Task: estimate the optB88-vdW result for Be3N2 in P63/mmc, No. 194 (+3% biaxial strain parallel to (0001)).
Answer: hole conductivity effective mass (directional harmonic mean) 0.806 m0, elastic strain energy 20.10 meV atom⁻¹ and average in-plane stress (σxx + σyy)/2 (tensile > 0) 14.88 GPa

Task: estimate the LDA+SOC result for AlPGeS in P3m1, No. 156 (cell parameters taken from AlPSiS).
Answer: hole conductivity effective mass (directional harmonic mean) 0.453 m0

Task: estimate the HSE06 hybrid DFT result for La2Zr2O7 in Fd-3m, No. 227 (+1.2% biaxial strain parallel to (111)) (remark: doubtful).
Answer: hole conductivity effective mass (directional harmonic mean) 0.798 m0

Task: estimate the HLE17 result for Hf3S5Se in Cm (+2.25% shear strain between [010] and [100]).
Answer: hole conductivity effective mass (directional harmonic mean) 0.410 m0

Q: What does DFT (PBEsol) give for La2FeRhO6 in R-3 (remark: doubtful)?
A: The hole conductivity effective mass (directional harmonic mean) is 0.986 m0.

Q: What does DFT (PBEsol) give for AgYS2O8 in C2/m, No. 12 (remark: doubtful)?
A: The hole conductivity effective mass (directional harmonic mean) is 2.946 m0.

Task: estimate the r2SCAN meta-GGA result for Al2Ga3N3As2 in C2, No. 5 (+1.5% biaxial strain parallel to (001)) (remark: doubtful).
Answer: hole conductivity effective mass (directional harmonic mean) 0.363 m0

Task: estimate the rev-vdW-DF2 result for ZnSn2O3 in P4mm, No. 99.
Answer: hole conductivity effective mass (directional harmonic mean) 0.850 m0

Q: What does r2SCAN+D3(BJ) give for N in P-1, No. 2 (+0.75% strain applied along the [010] axis) (remark: doubtful)?
A: The hole conductivity effective mass (directional harmonic mean) is 5.195 m0.

Q: What does DFT (PBEsol) give for Ga4AlAs3Sb2 in Imm2, No. 44 (remark: doubtful: the gap is so narrow that the bands may be inverted)?
A: The hole conductivity effective mass (directional harmonic mean) is 0.058 m0.

Task: estimate the vdW-DF-cx result for RbLiTeBr4Cl2 in C2, No. 5 (remark: doubtful).
Answer: hole conductivity effective mass (directional harmonic mean) 4.973 m0

Task: estimate the AM05 result for InAl2As2Sb in Cm, No. 8.
Answer: hole conductivity effective mass (directional harmonic mean) 0.140 m0

Q: What does DFT (PBEsol) give for InGaS3 in P61, No. 169 (pressurized to 1.5 GPa) (remark: doubtful: two programs disagree under PBEsol)?
A: The hole conductivity effective mass (directional harmonic mean) is 1.714 m0.

Q: What does GLLB-SC give for ZnTe in P6422, No. 181 (pressurized to 8 GPa)?
A: The hole conductivity effective mass (directional harmonic mean) is 0.295 m0.
Experiment gives ZnTe (zinc blende, F-43m) at ambient pressure a hole mass of 0.6 m_e (single value).

Q: What does DFT-LDA give for CTe2 in Pbcn, No. 60?
A: The hole conductivity effective mass (directional harmonic mean) is 0.479 m0.

Task: estimate the mTASK result for CdSiP2 in I-42d, No. 122 (-1.6% strain applied along the [110] axis).
Answer: hole conductivity effective mass (directional harmonic mean) 0.365 m0
In experiments on unstrained CdSiP2 (chalcopyrite, I-42d), the hole mass is 0.7 m_e.

Task: estimate the DFT-LDA result for scheelite-type PbWO4 in I41/a, No. 88 (uniaxially strained by +1% along [001], zero transverse strain).
Answer: hole conductivity effective mass (directional harmonic mean) 1.555 m0

Q: What does PBEsol+D3(BJ) give for tetragonal CHN (remark: doubtful)?
A: The hole conductivity effective mass (directional harmonic mean) is 3.169 m0.

Task: estimate the SCAN+rVV10 result for Ag4InGaB2S8 in C2, No. 5.
Answer: hole conductivity effective mass (directional harmonic mean) 0.929 m0

Task: estimate the r2SCAN meta-GGA result for BeCd2Te2Se in Cm.
Answer: hole conductivity effective mass (directional harmonic mean) 0.293 m0

Q: What does EV93 give for Cd3ZnSTe3 in R3m?
A: The hole conductivity effective mass (directional harmonic mean) is 0.268 m0 and the median energy of optical transitions is 4.769 eV.

Q: What does rSCAN give for BrI in Cmcm, No. 63?
A: The hole conductivity effective mass (directional harmonic mean) is 1.458 m0.

Q: What does r2SCAN meta-GGA give for Ba2SrCaTe4 in P2/m, No. 10?
A: The hole conductivity effective mass (directional harmonic mean) is 0.420 m0, the modulus of rigidity (Hill average) is 20.32 GPa, the VRH-averaged elastic modulus E is 50.76 GPa, the Voigt-Reuss-Hill Poisson ratio ν_VRH is 0.249 and the vL (polycrystal) is 3.559 km/s.

Task: estimate the rSCAN result for KAu2PSe4 in I222, No. 23.
Answer: hole conductivity effective mass (directional harmonic mean) 0.559 m0